crystal  space group  case  method  remark  result
5-layer stack of WSe2 in AbA BcB AbA BcB CbC stacking  -  sites lettered from the bottom, anions in capitals  r2SCAN+rVV10  not checked against measurements  electrostatic potential offset of layer 5 relative to layer 4 (averaged over each layer's atoms, layers labelled from the bottom) -8.0 mV; interlayer charge transfer (electrons moving from layer 4 up to layer 5) 0.08 ×10¹² cm⁻²
gaseous SiF2(OSiH3)  -  name: difluoro(siloxo)silicon  ωB97M-V without VV10//ωB97X-D3(BJ)  not checked against measurements  electronic contribution to the mean static polarizability 8.24 Å3
amorphous indium gallium zinc oxide with an atomic ratio of In:Ga:Zn = 2:2:1  -  O atom (bonded to 3 In and 1 Ga at 1.89 to 2.36 Å), defect-free, quenched sample 3  HSE06 on r2SCAN geometries  such values missed their lab check; a learned potential made the glass  ¹⁷O C_Q 4.78 MHz
second transition state in the aqueous oxidation of the Si-Si bond of SiH2(OH)-SiH2OH (a cluster model of silicon) by HO2⁻  -  3 further explicit waters, etchant at 1 mol/L, multistep oxidation; at this point: Si-O forms, Si-Si breaks, O-O breaks and H transfer  B3LYP-D4/C-PCM  -  length of the Si–Si bond to the leaving group 2.406 Å; absolute value of the imaginary frequency 447 1/cm
*SiBrI2 → *SiI2 + *Br on t-WSi2(112) (tetragonal phase, Si-terminated)  -  -  RPBE//rev-vdW-DF2  the saddle has no imaginary mode on a rigid slab  forward activation barrier from the adsorbed reactant 0.10 eV
gaseous SiH3Cl  -  10 Pa in 100 Pa of N2  unimolecular rate theory on r2SCAN-D4//PBE0-D3(BJ)  the same calculation in ωB97M-V missed its lab check on main-group rates  base-10 logarithm of the total one-step unimolecular dissociation rate in s⁻¹ at 100 °C -21.6; base-10 logarithm of the total one-step unimolecular dissociation rate in s⁻¹ at 200 °C -14.4; base-10 logarithm of the total one-step unimolecular dissociation rate in s⁻¹ at 300 °C -9.8; base-10 logarithm of the total one-step unimolecular dissociation rate in s⁻¹ at 400 °C -6.6; temperature needed for one-step unimolecular decomposition at a total rate of 0.01 s⁻¹ 635 °C
wurtzite GaN containing 8.33 at.% scandium relative to total cations  -  (0001) film at -3% biaxial strain, one quasi-random Ga44Sc4N48 cell, single domain  r2SCAN+rVV10  this method missed its lab check  clamped-film piezoelectric coefficient d33,f along the film normal 1.20 pm/V
gaseous GeFI3  -  name: fluorotriiodogermane  r2SCAN-D4//ωB97X-D3(BJ)  not checked against measurements  IE_ad 9.33 eV; electron affinity E(optimized neutral) − E(optimized anion) 2.71 eV
the gas-phase dissociative electron attachment e⁻ + ZrF2(NMe2) → ZrF2 + NMe2⁻  -  -  PBE0-D3(BJ)//ωB97X-D3(BJ)  not checked against measurements; a ground state's spin is unsure  minimum energy thermochemically required for the reaction at 0 K 3.64 eV
reaction Rh(acac)(CO)2* → Rh(acac)(CO)* + CO* on Rh(111) precovered with 23.5 B per nm²  -  1.57 nm² cell, acac: acetylacetonate  harmonic transition-state theory on rev-vdW-DF2  this method missed its lab check on clean surfaces' barriers; the layer has a lower arrangement that the search missed; the surface itself rearranges; the search may have missed a lower arrangement of the layer; only an estimate, as no saddle converged; may be too fast, as any rise to the separated fragments isn't counted  log10 of the reactive uptake coefficient per gas-surface collision at T = 300 °C 0.0
copper  Fm-3m, cubic  pair of substitutional Al and F atoms on the Cu sublattice, 108-site supercell, 4.05 Å apart, on lattice sites 3.57 Å apart, sharing no host neighbours  r²SCAN  -  nearest F–Cu separation 2.22 Å; off-center displacement of F 0.49 Å
Rh interstitial in a-Ta50C25N25  -  relaxed from the largest voids, mean over sites  r²SCAN  this method missed its lab check; a learned potential made the glass; the glass settled further at some sites; single hops understate the barrier to diffusion  minimum single-hop barrier 1.66 eV; solution energy at the easiest hop's saddle against bulk Rh 1.69 eV
additional F atom in a-Ru50Ta50  -  in one cell, at the highest saddle of the easiest endless path, with nearby atoms Ta 2.07, Ta 2.08, Ru 2.18 Å away, without zero-point energy  r²SCAN  not checked against measurements; a saddle's energy may be too low, if the glass itself settled; for H in metallic glasses such barriers are mostly above the measured ones; a learned potential made the glass  permeability activation energy E_Φ per atom referenced to F2(g) -0.71 eV; energy barrier to diffusion E_diff 1.84 eV
Ta(NH3)Cl2* → TaCl2* + NH3* on the N-terminated ε-TaN(10-11) surface  -  -  harmonic transition-state theory on rev-vdW-DF2  this method missed its lab check on barriers; the barrier may be too low, as DFT didn't follow the whole path  log10(k_1/s⁻¹), forward step, T = 200 °C 8.1; log10(k_1/s⁻¹), forward step, T = 300 °C 8.8; log10(k_1/s⁻¹), forward step, T = 400 °C 9.4; log10(k_rev/s⁻¹) at 300 °C, per site at unit coverages 4.2
Mn at the Cu(111)/C-terminated 3C-SiC(-1-1-1) coincidence interface  -  substituting on the most open Cu site, one solute atom per 0.72 nm², matched at 13:9 surface cells, rotated by 13.9°, SiC strained by -1.4% and -1.4%  r²SCAN  not checked against measurements; an idealized interface, with no sites tried inside the SiC  E_seg vs. substitutional solute in bulk Cu (E_seg < 0: segregation favored) -0.03 eV
β-Si3N4(0001) with 6.0 NH2 and 6.0 NH per nm²  -  reaction N-H* + SiH2(NHtBu)2 → N-SiH2(NHtBu)* + tBuNH2 (first ligand exchange), 1.50 nm² cell  transition-state theory on HSE06-D3(BJ)//r2SCAN+rVV10  r2SCAN+rVV10 missed its lab check on barriers  log10 of the surface reaction rate constant in s⁻¹, starting from the adsorbed state, at 100 °C -5.4; log10 of the surface reaction rate constant in s⁻¹, starting from the adsorbed state, at 200 °C -1.6; log10 of the surface reaction rate constant in s⁻¹, starting from the adsorbed state, at 300 °C 0.8; log10 of the surface reaction rate constant in s⁻¹, starting from the adsorbed state, at 400 °C 2.5
α-quartz silicon(IV) oxide  P3_221, trigonal  Fe at the Si position (FeSi), charge 0, spin 2, about C2 symmetry, nucleus: O with 1 Si at 1.62 Å and 1 Fe at 1.76 Å, 1.76 Å from the atom with the most spin, mean of 2 alike  DD-PBE0 on HSE06 geometries  -  isotropic part of the ¹⁷O hyperfine tensor -16.3 MHz; ¹⁷O axial hyperfine parameter b with A∥ = a + 2b -3.92 MHz; C_Q(¹⁷O) -4.98 MHz; Voronoi atomic spin population ρ 0.081 electrons
amorphous gallium-zinc oxide (1:1 Ga:Zn)  -  random atom, defect-free  r2SCAN ΔSCF  not checked against measurements; a learned potential made the glass  highest O 1s core-level shift among 16 sites, relative to the mean O 1s binding energy of the defect-free film 0.22 eV; site-to-site variation (1σ) in the O 1s core-level shift across 16 sites 0.22 eV; O 1s core-level binding energy shift relative to the O average in the defect-free film, averaged over the 7 sites bonded to 2 Ga and 1 Zn -0.09 eV; O 1s core-level binding energy shift relative to the O average in the defect-free film, averaged over the 3 sites bonded to 1 Ga and 2 Zn -0.29 eV; O 1s core-level binding energy shift relative to the O average in the defect-free film, averaged over the 3 sites bonded to 1 Ga and 3 Zn -0.09 eV; Zn 2p XPS binding-energy shift from the element's mean in the defect-free film (4-site average) -0.17 eV
tantalum dihydride  Fm-3m, cubic  r2SCAN structure  HSE06  -  ballistic conductance per unit area across the (001) plane 1.03 ×10¹⁵ S/m²; ballistic conductance per unit area across the (110) plane 0.993 ×10¹⁵ S/m²; ballistic conductance per unit area across the (111) plane 0.999 ×10¹⁵ S/m²
Ni5Al3  Cmmm  0.2 at.% excess Ni, with the a axis shorter than b  r2SCAN + transition-state theory with r2SCAN vibrations  this method missed its lab check on diffusion in compounds; a lower path may exist; a lower form of the defect may exist  E_a(D_f.u., ∥ a, 300 °C) for net transport of whole formula units, non-tracer 3.44 eV; log10 D_a of whole formula units (D_a in cm²/s, net transport along a, not tracer) at 100 °C -48.5; log10 D_a of whole formula units (D_a in cm²/s, net transport along a, not tracer) at 300 °C -32.4; log10 D_a of whole formula units (D_a in cm²/s, net transport along a, not tracer) at 400 °C -27.9; pre-exponential factor of the net-transport (non-tracer) diffusion coefficient of whole formula units along the a axis 0.008 cm²/s; ΔV* for diffusion of whole formula units ∥ a (net transport, not tracer) 0.82 atomic volumes
3-layer stack of H-MoTe2 in AbA BcB AbA stacking  -  sites lettered from the bottom, anions in capitals, doped by two symmetric gates, carriers at 300 K, atoms held fixed  rev-vdW-DF2  not checked against measurements  carrier density in layer 1 from the bottom normalized to the total of 0.3×10¹³ holes/cm² 0.19; carrier density in layer 2 from the bottom normalized to the total of 0.3×10¹³ holes/cm² 0.61; carrier density in layer 3 from the bottom normalized to the total of 0.3×10¹³ holes/cm² 0.19; fraction of carriers in layer 1 from the bottom at an electron density of 0.3×10¹³ cm⁻² 0.30; fraction of carriers in layer 2 from the bottom at an electron density of 0.3×10¹³ cm⁻² 0.40; fraction of carriers in layer 3 from the bottom at an electron density of 0.3×10¹³ cm⁻² 0.30
dissociation of adsorbed HfNI into adsorbed HfN and I on Hf/N-terminated HfN(100)  -  -  harmonic transition-state theory on rev-vdW-DF2  this method missed its lab check on barriers; the program warned about an electronic state; the saddle has no imaginary mode on a rigid slab; the saddle is mainly another motion than the bond's breaking  log10(k_1/s⁻¹), forward step, T = 200 °C 7.4; log10(k_1/s⁻¹), forward step, T = 300 °C 8.3; log10(k_1/s⁻¹), forward step, T = 400 °C 8.9; log10(k_rev/s⁻¹) at 300 °C, per site at unit coverages 11.0
amorphous In-Ga-Zn oxide (In:Ga:Zn = 2:1:3)  -  O atom (bonded to 1 In, 1 Ga and 2 Zn at 1.89 to 2.20 Å), defect-free, quenched sample 1  r2SCAN with semicore states  such values missed their lab check; a learned potential made the glass; the sign means little, as η is near 1  ¹⁷O C_Q 1.32 MHz
the reaction SiF2I2* → SiFI2* + F* on Si-terminated Mo3Si(110)  -  -  RPBE//rev-vdW-DF2  not checked against measurements  reaction energy E_rxn, non-interacting separate adsorbates -0.41 eV
gaseous IrO2I2  -  name: diiododioxoiridium  binary-encounter-Bethe (BEB) theory on Hartree-Fock orbitals with an ωB97M-V threshold  not checked against measurements; its ionization threshold is unsure; Hartree-Fock's electronic state may differ from DFT's  Maxwellian electron-impact ionization rate coefficient at T_e = 2 eV 5.4e-16 m³/s; Maxwellian electron-impact ionization rate coefficient at T_e = 3 eV 4.2e-15 m³/s; Maxwellian electron-impact ionization rate coefficient at T_e = 5 eV 2.5e-14 m³/s; Maxwellian electron-impact ionization rate coefficient at T_e = 10 eV 1.2e-13 m³/s
perovskite CaTiO3 with 1 Sc for Ti and 1 Nb for Ti in 8 formula units  -  lowest arrangement found, stress-free, space group P1, pseudocubic axes a ≤ b ≤ c  PBEsol  the same calculation in r2SCAN+rVV10 missed its lab check; the cell is polar, so this may be a frozen ferroelectric's response  soft-mode frequency along the a axis 56 1/cm; frequency of the soft mode polarized along b 56 1/cm; polar soft-mode frequency ω_SM along c 70 1/cm; Δε_soft/ε_ion along a 0.51; b-axis soft-mode contribution normalized to the b-axis ionic dielectric constant 0.15; c-axis soft-mode contribution normalized to the c-axis ionic dielectric constant 0.25
4-atom cobalt nucleus on the clean MgO(100) surface  -  unreacted with the surface  rev-vdW-DF2  the same calculation in r2SCAN+rVV10 missed its lab check; the flat form isn't level  energy of the heaped or upright form less the flat-lying form -0.57 eV
the gas-phase dissociation CoCp(NH3)⁻ (in loosely held pieces) → CoCp⁻ + NH3  -  -  ωB97M-V//ωB97X-D3(BJ)  not checked against measurements; a structure keeps a stray imaginary mode; the ion is at best metastable; a dipole-bound anion wouldn't show in this basis  fragmentation energy at 0 K 0.14 eV
Ge:Bi (Fd-3m, [Bi] = 2.0×10²⁰ cm⁻³, 0.463% of Ge sites)  -  periodic array of neutral dopants, at the undoped r2SCAN lattice, no spin-orbit coupling, conduction band edge taken at L  LAK on r2SCAN geometries  not checked against measurements  E_F − E_C (rigid-band approximation, undoped host at the same electron concentration) 0.194 eV; rigid-band density of states at the Fermi level of the undoped host at the same electron concentration 1.6e+21 per eV per cm³
the reaction CH2C(CH2)CH2O* → CH2C(CH2)CHO* + H* on Ru(0001)  -  -  rev-vdW-DF2  this method missed its lab check  forward activation barrier from the adsorbed reactant 0.43 eV
gaseous CH2FCH  -  -  ωB97M-V//ωB97X-D3(BJ)  not checked against measurements; a ground state's spin is unsure  adiabatic ionisation energy to the rearranged cation 6.80 eV
a-CoSi2  -  melt-quenched  PBEsol  not fully relaxed; a learned potential made the glass  typical Co–Co nearest-neighbor distance 2.59 Å; typical nearest-neighbour distance from Co to Si 2.23 Å; typical Si–Si nearest-neighbor distance 2.44 Å